| Compound | Case | Method | Remark | σ_peak of the O K-edge absorption (single peak) [Mb] |
|---|---|---|---|---|
| a-InGaZnO (In:Ga:Zn = 1:2:1) | O atom (neighbours Ga at 1.91 Å (which has 5 O), Zn at 2.00 Å (4 O), In at 2.08 Å (5 O), Zn at 2.27 Å (5 O)), undefected host, quenched structure no. 3, broadening width 1 eV, energies corrected to reproduce the experimental peak in ZnO | r2SCAN with half a core hole | not checked against measurements; a learned potential made the glass | 1.56 |